Calculated properties

OFR2 predicts that ordered ZrS1.5Te0.5 [Pmn21, no. 31] (remark: doubtful: it includes the strain energy of another functional's geometry) has a ΔEf of -1.51 eV atom⁻¹.

GGA-PBEsol gives AlLa [Pm-3m, no. 221] a ΔEf of -0.34 eV atom⁻¹.

optPBE-vdW predicts that InKO2 [P63/mmc, no. 194] has a ΔEf of -1.78 eV atom⁻¹.

TM gives Zn2BeS3 [Imm2, no. 44] (remark: doubtful: the cell isn't fully relaxed) a ΔEf of -0.87 eV atom⁻¹.

HSE predicts that ZnAg2SiO4 [I-4, no. 82] has a ΔEf of -1.51 eV atom⁻¹.

AM05 predicts that HgCu2Te2 [Pmmn, no. 59] (remark: doubtful: it includes the strain energy of another functional's geometry) has a ΔEf of 0.06 eV atom⁻¹.

DFT-LDA predicts that B4Se4ClF3 [Amm2, no. 38] has a ΔEf of -1.03 eV atom⁻¹.

PET-OMAD-S (machine-learned potential) gives AgY2Ga [Fm-3m, no. 225] a ΔEf of -0.49 eV atom⁻¹.

PET-OMat-S (machine-learned potential) gives Ru4FeMnTa2 [I4/mmm, no. 139] a ΔEf of -0.20 eV atom⁻¹.

vdW-DF-cx predicts that AgW3 [Cmmm, no. 65] has a ΔEf of 0.31 eV atom⁻¹.

GGA-PBEsol gives ZrNa2RbKS3Se [Cm, no. 8] a ΔEf of -1.30 eV atom⁻¹.

PET-OMAD-S (machine-learned potential) predicts that Al4NAs2Bi [I-4, no. 82] has a ΔEf of -0.36 eV atom⁻¹.

MACE-MPA-0 (machine-learned potential) predicts that ordered Ba1.5Sr0.5HfSe4 [C2, no. 5] has a ΔEf of -1.71 eV atom⁻¹.

DFT-LDA gives B2CS [I-42d, no. 122] a ΔEf of -0.29 eV atom⁻¹.

MACE-MPA-0 (machine-learned potential) predicts that ScKSeTe [R3m, no. 160] has a ΔEf of -1.44 eV atom⁻¹.

PET-MAD-S 1.6 (machine-learned potential) predicts that FrRb2Ag3P2 [R-3m] has a ΔEf of -0.39 eV atom⁻¹.